Calculated properties

Formula & Symmetry & System & Functional & Remark & Result \\
\hline
monoclinic Fe$_3$Ni intermetallic & P2/m & uniaxial strain ε = -1% along [100] & PBEsol+SOC & - & net magnetization 2.02 μ_B/atom \\
tetragonal calcium copper zinc selenide (CaCuZn$_2$Se$_4$) & I-42m & uniaxial strain ε = -1.2% along [110] & PBEsol & - & cell volume per atom 24.3 Å³ per atom \\
trigonal ordered Mg$_{0.5}$Zn$_{0.5}$S & P3m1 & - & PBEsol+D3(BJ) & - & directionally averaged hole effective mass (harmonic mean) 0.518 m0 \\
orthorhombic tantalum selenide (Ta$_2$Se$_5$) & Pmmn & - & r2SCAN+D3(BJ) & - & D$_{calc}$ 5.628 g/cm3; average nearest-neighbour interatomic distance 2.378 Å; lattice parameter along the a axis 4.725 Å; b-axis length 15.21 Å; unit cell dimension c 6.216 Å; Ta-site bond length averaged over the 5 nearest neighbours 2.507 Å \\
hexagonal molybdenum tantalum sulfide (MoTaS$_4$) & P-6m2 & - & LDA (VWN) & - & DOS near E$_F$ (about ±0.2 eV) 0.409 states/eV per atom \\
hexagonal CSe$_2$ & P6$_3$/mmc & - & SOGGA11 & doubtful: it includes the strain energy of another functional's geometry & formation enthalpy 1.68 eV per atom \\
HfTiVTa2C5 & Pm & +2.4% biaxial strain in the (001) plane & MACE-MPA-0 (machine-learned potential) & - & cell volume per atom 11.2 Å³ per atom \\
orthorhombic Ir$_2$AgRu$_4$ intermetallic & Imm2 & - & LDA & - & DOS near E$_F$ (about ±0.2 eV) 0.966 states/eV per atom \\
cubic RuPt$_3$ intermetallic & Pm-3m & - & r²SCAN & - & DOS near E$_F$ (about ±0.2 eV) 1.460 states/eV per atom; average band velocity magnitude at E$_F$ 3.451 10⁵ m/s; G$_{Hill}$ 111.4 GPa; E$_{VRH}$ 296.1 GPa; single-crystal elastic constant C11 396.2 GPa; single-crystal elastic constant C12 234.6 GPa \\
cubic manganese gallium sulfide (Mn$_2$GaS$_4$) & Fd-3m & - & PBEsol & not the ground state; doubtful: the run may have ended in a false, metastable or unconverged electronic or spin state & G$_{Hill}$ 25.53 GPa; E$_{VRH}$ 21.33 GPa; single-crystal elastic constant C11 22.06 GPa; single-crystal elastic constant C12 -6.10 GPa \\
monoclinic Bi$_3$SbTe$_3$ & P2$_1$/m & lattice parameters set to Bi$_3$SbSe$_3$ values & ωB97X & - & calculated E$_g$^dir 4.111 eV \\
tetragonal BSb & P4$_2$/mnm & - & HSE06 & - & effective mass of electrons 0.34 m0 \\